{"formula": "LiPb2Te4Y", "sg": "#10", "xc": "r²SCAN+rVV10", "electron density of states mass [m_e]": 1.4, "effective density of conduction states at 300 K [per cm³]": 4e+19, "distance to the next conduction band [eV]": 0.53, "hole mass [m_e]": 0.26, "hole density of states mass [m_e]": 0.24, "effective density of valence states at 300 K [per cm³]": 2.9e+18}
{"formula": "FeNi6Ti", "sg": "#123", "xc": "r2SCAN meta-GGA", "magnetisation [T]": 0.69, "spin polarisation at Fermi level [%]": -69}
{"formula": "Nb3Mo3Si2", "sg": "R32", "xc": "r2SCAN meta-GGA", "mean Bader basin volume (Nb) [Å³]": 14.1, "mean Bader basin volume (Mo) [Å³]": 16.2, "mean Bader basin volume (Si) [Å³]": 16.4}
{"formula": "Ca4GaPd3", "sg": "#25", "xc": "r2SCAN meta-GGA", "absorption of a small sphere in water (400 to 700 nm) [μm²/μm³]": 31, "absorption of a small sphere in water (700 to 1350 nm) [μm²/μm³]": 6.5}
{"formula": "B2 RuTi", "xc": "r2SCAN meta-GGA", "shear modulus [GPa]": 118, "Young's modulus [GPa]": 303, "Poisson ratio": 0.28, "density [g/cm³]": 8.58, "hydrostatic bulk modulus [GPa]": 231, "universal anisotropy index": 0.42}
{"formula": "InNZr3", "sg": "#167", "xc": "r2SCAN meta-GGA", "remark": "elastically unstable", "density [g/cm³]": 7.29}
{"formula": "GeSe8V4", "sg": "#119", "xc": "r2SCAN meta-GGA", "plasma frequency [eV]": 1.37, "rms Fermi velocity [×10⁵ m/s]": 1.96, "resistivity times mean free path [×10⁻¹⁶ Ω m²]": 93.5, "lowest plasma frequency [eV]": 1.29, "highest plasma frequency [eV]": 1.40, "resistivity times mean free path along best axis [×10⁻¹⁶ Ω m²]": 77.9}
{"formula": "C8H5NO8U", "sg": "#15", "xc": "r²SCAN+rVV10", "hole mass (at 2° from [101]) [m_e]": 1.4, "hole mass (along b) [m_e]": 4.8, "hole mass (at 8° from [10−1]) [m_e]": 31}
{"formula": "C12H16O7", "sg": "#2", "xc": "r²SCAN+rVV10", "energy above hull [meV/atom]": 227, "cohesive energy [eV/atom]": 4.71, "density [g/cm³]": 1.49}
{"formula": "GeMn2Se4", "sg": "#121", "xc": "r²SCAN+rVV10 shifted to the HSE06 gap", "refractive index at 589 nm (across c)": 2.79, "refractive index at 589 nm (along c)": 2.77}
{"formula": "Na3PaS4", "sg": "#13", "xc": "r2SCAN meta-GGA", "nearest neighbours (Pa–S) [Å]": 2.57, "nearest neighbours (Na–S) [Å]": 2.80}
{"formula": "NiO4Te", "sg": "#74", "xc": "r²SCAN+U+rVV10", "mean electron effective mass [electron masses]": 0.40}
{"formula": "O6RuSr2Zr", "sg": "#225", "xc": "r2SCAN meta-GGA", "magnetisation [T]": 0.18, "spin polarisation at Fermi level [%]": -100}
{"formula": "RbAgNpCl6", "sg": "P-31c", "xc": "r²SCAN+rVV10 shifted to the HSE06 gap", "refractive index at long wavelengths": 1.72, "electronic permittivity": 2.95, "refractive index at 589 nm": 1.76, "birefringence at long wavelengths": 0.025, "birefringence at 589 nm": 0.038, "Abbe number": 18}
{"formula": "Sn6SrY", "sg": "#123", "xc": "r2SCAN meta-GGA", "remark": "metallic, and in good metals electrons carry most of the heat", "electronic thermal conductivity by Wiedemann Franz at 300 K (PBEsol + spin-orbit coupling) [W/(m K)]": 29, "bulk over shear modulus": 2.16, "longitudinal sound speed [km/s]": 3.56, "transverse sound speed [km/s]": 1.91, "mean sound speed [km/s]": 2.13, "Debye temperature [K]": 211, "minimum lattice thermal conductivity [W/(m K)]": 0.46}
{"formula": "Ag2MgP2S6", "sg": "#15", "xc": "r2SCAN meta-GGA", "calculated band gap [eV]": 2.9}
{"formula": "AsBiGaSr2", "sg": "#11", "xc": "r²SCAN+rVV10", "colour CIELAB (L*)": 63, "colour CIELAB (a*)": -1, "colour CIELAB (b*)": -5, "colour CIELAB (C*)": 5}
{"formula": "Ca2LaPt2", "sg": "#11", "xc": "r2SCAN meta-GGA", "nearest neighbours (Pt–Pt) [Å]": 2.88, "nearest neighbours (Ca–Pt) [Å]": 2.94, "nearest neighbours (La–Pt) [Å]": 2.95}
{"formula": "V2Ru5Rh", "sg": "I4/mmm", "xc": "r2SCAN meta-GGA", "plasma frequency [eV]": 6.89, "rms Fermi velocity [×10⁵ m/s]": 4.83, "resistivity times mean free path [×10⁻¹⁶ Ω m²]": 5.79, "lowest plasma frequency [eV]": 6.88, "highest plasma frequency [eV]": 6.92, "resistivity times mean free path along best axis [×10⁻¹⁶ Ω m²]": 5.76}
{"formula": "C10H10Cd2N4O10", "sg": "#14", "xc": "r²SCAN+rVV10", "elastic constant (C11) [GPa]": 67.8, "elastic constant (C12) [GPa]": 18.9, "elastic constant (C13) [GPa]": 37.2, "elastic constant (C22) [GPa]": 31.1, "elastic constant (C23) [GPa]": 18.2, "elastic constant (C33) [GPa]": 71.8}
{"formula": "GdO4PrRb2", "sg": "#164", "xc": "r2SCAN meta-GGA", "formation energy [eV per atom]": -2.8}
{"formula": "DyFe2Si2", "sg": "#139", "xc": "r2SCAN meta-GGA", "remark": "metallic, and in good metals electrons carry most of the heat", "bulk over shear modulus": 1.83, "longitudinal sound speed [km/s]": 5.70, "transverse sound speed [km/s]": 3.20, "mean sound speed [km/s]": 3.56, "Debye temperature [K]": 425, "minimum lattice thermal conductivity [W/(m K)]": 1.1}
{"formula": "S phase (Al2CuMg)", "xc": "r2SCAN meta-GGA", "bulk modulus [GPa]": 87}
{"formula": "Ag4Mg", "sg": "#87", "xc": "r2SCAN meta-GGA", "remark": "metallic, and in good metals electrons carry most of the heat", "electronic thermal conductivity by Wiedemann Franz at 300 K [W/(m K)]": 250, "bulk over shear modulus": 3.08, "longitudinal sound speed [km/s]": 3.88, "transverse sound speed [km/s]": 1.85, "mean sound speed [km/s]": 2.08, "Debye temperature [K]": 239, "minimum lattice thermal conductivity [W/(m K)]": 0.63}